Crystal & Symmetry & Method & Result \\
\hline
triclinic Na4Fe3AlO8 & P1, #1 & r²SCAN+U & Al–O nearest-neighbor distance 1.77 Å; Fe–O nearest-neighbor distance 1.86 Å; Na–O nearest-neighbor distance 2.28 Å \\
tetragonal Zr12Zn3In & P4/mmm, #123 & DFT (r2SCAN) & Zr–Zn nearest-neighbor distance 3.07 Å; distance between nearest zirconium atoms 3.07 Å; Zr–In nearest-neighbor distance 3.09 Å \\
tetragonal La5Au3Al17 & I4mm, #107 & DFT (r2SCAN) & Au–Al nearest-neighbor distance 2.50 Å; distance between nearest aluminum atoms 2.55 Å; La–Al nearest-neighbor distance 3.26 Å \\
cubic TiPtCuAl & F-43m, #216 & DFT (r2SCAN) & Pt–Al nearest-neighbor distance 2.65 Å; Ti–Cu nearest-neighbor distance 2.65 Å; Ti–Pt nearest-neighbor distance 2.65 Å \\
tetragonal ordered Ta0.2Nb0.8Rh & P4/mmm, #123 & DFT (r2SCAN) & Ta–Rh nearest-neighbor distance 2.76 Å; Nb–Rh nearest-neighbor distance 2.79 Å \\
Li4GaF7 & F-43m & DFT (r2SCAN) & Li–F nearest-neighbor distance 1.76 Å; Ga–F nearest-neighbor distance 1.91 Å \\
rhombohedral Sr3EuRhO6 & R-3c, #167 & DFT (r2SCAN) & Rh–O nearest-neighbor distance 2.08 Å; Eu–O nearest-neighbor distance 2.33 Å; Sr–O nearest-neighbor distance 2.55 Å \\
orthorhombic K5PaF9 & Cmc2_1, #36 & DFT (r2SCAN) & Pa–F nearest-neighbor distance 2.27 Å; K–F nearest-neighbor distance 2.59 Å \\
hexagonal Rb2MnPo2S6 & P6_3/mcm, #193 & r²SCAN+rVV10 & Mn–S nearest-neighbor distance 2.62 Å; Po–S nearest-neighbor distance 2.74 Å; Rb–S nearest-neighbor distance 3.36 Å \\
triclinic C6H10NNaO9S & P-1, #2 & r²SCAN+rVV10 & O–H nearest-neighbor distance 0.97 Å; C–H nearest-neighbor distance 1.08 Å; O–N nearest-neighbor distance 1.22 Å; C–O nearest-neighbor distance 1.32 Å; distance between nearest carbon atoms 1.37 Å; O–S nearest-neighbor distance 1.44 Å \\
Mg2Pd4InSn & R-3m & DFT (r2SCAN) & Pd–Sn nearest-neighbor distance 2.77 Å; Mg–Pd nearest-neighbor distance 2.78 Å; Pd–In nearest-neighbor distance 2.79 Å \\
trigonal CaAgZn2Al2 & P-3m1, #164 & DFT (r2SCAN) & Zn–Al nearest-neighbor distance 2.52 Å; Ag–Al nearest-neighbor distance 2.81 Å; Ca–Zn nearest-neighbor distance 3.17 Å \\
orthorhombic Ta5Ru6Zn & Cmmm, #65 & DFT (r2SCAN) & Ta–Ru nearest-neighbor distance 2.64 Å; Ru–Zn nearest-neighbor distance 2.69 Å \\
cubic K2InPuO6 & Fm-3m, #225 & r²SCAN+U & Pu–O nearest-neighbor distance 2.00 Å; In–O nearest-neighbor distance 2.16 Å; K–O nearest-neighbor distance 2.94 Å \\
tetragonal ordered Zr0.5Ti0.5NiCuAl & P-4m2, #115 & DFT (r2SCAN) & Cu–Al nearest-neighbor distance 2.54 Å; Ti–Cu nearest-neighbor distance 2.54 Å; Ni–Al nearest-neighbor distance 2.55 Å; Ti–Ni nearest-neighbor distance 2.55 Å; Zr–Ni nearest-neighbor distance 2.67 Å \\
monoclinic Sn6TaOF15 & Cc, #9 & DFT (r2SCAN) & Ta–O nearest-neighbor distance 1.82 Å; Ta–F nearest-neighbor distance 1.92 Å; Sn–F nearest-neighbor distance 2.05 Å \\
orthorhombic C20H30Br2Th & Fmm2, #42 & r²SCAN+rVV10 & C–H nearest-neighbor distance 1.09 Å; distance between nearest carbon atoms 1.42 Å; Th–C nearest-neighbor distance 2.77 Å; Th–Br nearest-neighbor distance 2.82 Å \\
tetragonal Ag4PuF10 & I4/m, #87 & r²SCAN+U & Pu–F nearest-neighbor distance 2.26 Å; Ag–F nearest-neighbor distance 2.31 Å \\
TaNiB & Cmcm & DFT (r2SCAN) & distance between nearest boron atoms 1.79 Å; Ni–B nearest-neighbor distance 2.23 Å; Ta–B nearest-neighbor distance 2.39 Å \\
TlAl(BO3)2 & R-3 & DFT (r2SCAN) & B–O nearest-neighbor distance 1.37 Å; Al–O nearest-neighbor distance 1.91 Å; Tl–O nearest-neighbor distance 2.28 Å \\
tetragonal VPdPtAu & P4mm, #99 & DFT (r2SCAN) & V–Pt nearest-neighbor distance 2.65 Å; V–Pd nearest-neighbor distance 2.69 Å; distance between nearest gold atoms 2.78 Å \\
monoclinic MgMnV4O12 & C2, #5 & r²SCAN+U & V–O nearest-neighbor distance 1.59 Å; Mg–O nearest-neighbor distance 2.01 Å; Mn–O nearest-neighbor distance 2.10 Å \\
Sc4FeCu & P4/mmm & DFT (r2SCAN) & Sc–Fe nearest-neighbor distance 2.75 Å; Sc–Cu nearest-neighbor distance 2.78 Å \\
trigonal GaSiTe3 & P-31m, #162 & r²SCAN+rVV10 & distance between nearest silicon atoms 2.30 Å; Si–Te nearest-neighbor distance 2.51 Å; Ga–Te nearest-neighbor distance 2.87 Å \\
monoclinic BaCaFeF7 & P2/c, #13 & r²SCAN+U & Fe–F nearest-neighbor distance 1.87 Å; Ca–F nearest-neighbor distance 2.24 Å; Ba–F nearest-neighbor distance 2.59 Å \\
Ag2CuPdF6 & P21/c & DFT (r2SCAN) & Cu–F nearest-neighbor distance 1.92 Å; Pd–F nearest-neighbor distance 2.15 Å; Ag–F nearest-neighbor distance 2.38 Å \\
tetragonal Sr5AuIn4 & P4/mmm, #123 & DFT (r2SCAN) & Sr–Au nearest-neighbor distance 3.36 Å; Sr–In nearest-neighbor distance 3.47 Å \\
Sr3PtAg & P21/c & DFT (r2SCAN) & distance between nearest platinum atoms 2.88 Å; distance between nearest silver atoms 2.91 Å; Sr–Pt nearest-neighbor distance 3.04 Å \\
AlVCl6 & C2/c & r²SCAN+U+rVV10 & Al–Cl nearest-neighbor distance 2.32 Å; V–Cl nearest-neighbor distance 2.36 Å \\
monoclinic FeNbS5 & P2_1/m, #11 & r²SCAN+rVV10 & distance between nearest sulfur atoms 2.06 Å; Fe–S nearest-neighbor distance 2.26 Å; Nb–S nearest-neighbor distance 2.49 Å \\
hexagonal Hf6CuTe2 & P-62m, #189 & DFT (r2SCAN) & Hf–Cu nearest-neighbor distance 2.61 Å; Hf–Te nearest-neighbor distance 2.94 Å \\
orthorhombic BaSrAs3 & Cmmm, #65 & r²SCAN+rVV10 & distance between nearest arsenic atoms 2.58 Å; Sr–As nearest-neighbor distance 3.23 Å; Ba–As nearest-neighbor distance 3.41 Å \\